Calculated properties

| Crystal | Space group | System | Functional | Lattice thermal conductivity within one 100 nm grain (a) [W/(m K)] | Lattice thermal conductivity within one 100 nm grain (b) [W/(m K)] | Lattice thermal conductivity within one 100 nm grain (c) [W/(m K)] |
|---|---|---|---|---|---|---|
| tetragonal BaZrN$_2$ (barium zirconium nitride) | P4/nmm | temp. 600 K | r2SCAN | 2.6 | 2.6 | 1.5 |
| hexagonal tungsten ditelluride | P-6m2 | temp. 300 K | r2SCAN+rVV10 | 12 | 12 | 0.33 |